We ran PBEsol on Ta5NbMo6(001) (No. 71) (6.8 Å film) and found that its electronic DOS in a window of about ±0.2 eV centered on the Fermi energy is 1.083 states/eV per atom.